Calculated properties

orthorhombic FrCeAuTe3 [Cmcm] by r2SCAN+rVV10 → francium electric field gradient (V_zz) 11.2 ×10²¹ V/m², η_Q(Fr) 0.44
Sc2MgZn2 [P4/mbm] by DFT (r2SCAN) → formation energy -0.31 eV per atom
trigonal CsTlRuBr6 [P312] by r2SCAN+rVV10 → conduction-band effective mass 6.90 m₀
trigonal Ti2W [P-3m1] by DFT (r2SCAN) → volume-normalised absorption cross-section of a small spherical particle in water over 400–700 nm 15 μm²/μm³, volume-normalised absorption cross-section of a small spherical particle in water over 700–1350 nm 4.2 μm²/μm³
ErFeC2 [Amm2] by DFT (r2SCAN) → shortest C–C bond length 1.42 angstrom, shortest Fe–C bond length 1.92 angstrom, shortest Er–C bond length 2.57 angstrom
tetragonal Pd6Zn2As [P42/mnm] by DFT (r2SCAN) → volume-normalised absorption cross-section of a small spherical particle in water over 400–700 nm 19 μm²/μm³, volume-normalised absorption cross-section of a small spherical particle in water over 700–1350 nm 5.6 μm²/μm³
tetragonal Y2Ir5SnSi2 [P4/mbm] by DFT (r2SCAN) → Y 4d orbital occupancy per atom 2.1, DOS-weighted average of E − E_F over occupied Y 4d states -3.54 eV, Ir 5d orbital occupancy per atom 8.1, DOS-weighted average of E − E_F over occupied Ir 5d states -3.32 eV, Sn 5s orbital occupancy per atom 1.4, DOS-weighted average of E − E_F over occupied Sn 5s states -8.50 eV
HT-clinoenstatite magnesium metasilicate by DFT (r2SCAN) → C11 205 GPa, C12 82.3 GPa, C13 91.5 GPa, C22 169 GPa, C23 72.0 GPa, C33 229 GPa
NbVCrRu [P4mm] by DFT (r2SCAN) → calculated bandgap 0.00 eV
tetragonal Ti4IrAg [P4/mmm] by DFT (r2SCAN) → ε″ (interband, 0.5 eV) 24, ε″ (interband, 0.75 eV) 53, ε″ (interband, 1 eV) 38, ε″ (interband, 1.25 eV) 32, ε″ (interband, 1.5 eV) 42, ε″ (interband, 2 eV) 26
monoclinic Rb6ICl5 [C2/m] by r2SCAN+rVV10 → average net Bader charge per Rb atom 0.85 e, average net Bader charge per I atom -0.79 e, average net Bader charge per Cl atom -0.86 e
tetragonal Cu12AuGa3 [P4/mmm] by DFT (r2SCAN) → DOS(E_F) (with SOC) 0.28 per eV per atom
Ni8Pt6Al [P-1] by DFT (r2SCAN) → aluminum electric field gradient (V_zz) 1.41 ×10²¹ V/m², η_Q(Al) 0.26, magnitude of e²qQ/h at the Al site 5.01 MHz, highest zero-field quadrupole resonance frequency of the Al nuclei 1.48 MHz
monoclinic CsScP2Se2S5 [C2] by DFT (r2SCAN) → r²SCAN bandgap excluding SOC 1.97 eV
monoclinic C10H13ClN2O4 [P21] by r2SCAN+rVV10 → m_e* along b 5.4 m₀, m_e* along a 12 m₀
Al4SnS7 [Pmn21] by DFT (r2SCAN) → energy above the convex hull 8 meV/atom, cohesive energy 4.32 eV per atom, density 2.62 g/cm³, ΔE_f with SOC -1.125 eV per atom
tetragonal Ba2HfS4 [I4/mmm] by r2SCAN+rVV10 shifted to the HSE06 gap → refractive index perpendicular to the c axis at 589 nm 2.69, refractive index at 589 nm for light polarized along c 2.65
orthorhombic Cu2O(AsO4) [Pnnm] by DFT (r2SCAN) → formation energy -0.93 eV per atom
Y2IrGe2 [C2/m] by DFT (r2SCAN) → C44 59.8 GPa, C55 58.2 GPa, C66 60.7 GPa, C15 -3.3 GPa, C25 10.7 GPa, C35 11.6 GPa
monoclinic Rb3CeBi2Te6 [C2/m] by r2SCAN+rVV10 → mean Rb Bader volume 30.2 Å3, mean Ce Bader volume 23.3 Å3, mean Bi Bader volume 26.8 Å3, mean Te Bader volume 49.7 Å3
Ca5SnBr12 [C2/m], 119Sn Mössbauer spectrum by r2SCAN+rVV10 → isomer shift at Sn nuclei (CaSnO3 or SnO2 standard) 4.25 mm/s, electric quadrupole splitting at the tin nucleus -0.19 mm/s, tin electric field gradient (V_zz) 2.27 ×10²¹ V/m², η_Q(Sn) 0.00
monoclinic thallium(I) tellurite (Tl2TeO3) [P21/c] by r2SCAN+rVV10 → C46 1.6 GPa
PrCoSb2 [P4/nmm] by hybrid DFT (HSE06) (remark: 4f levels left out) → calculated bandgap 0.00 eV
triclinic NaZn(OH)3·3H2O [P-1] by r2SCAN+rVV10 shifted to the HSE06 gap → n_∞ 1.51, electronic part of the relative permittivity (ε_el) 2.27, refractive index n (λ = 589 nm) 1.52, optical birefringence (λ → ∞) 0.028, refractive-index anisotropy at 589 nm 0.029, reciprocal dispersive power 64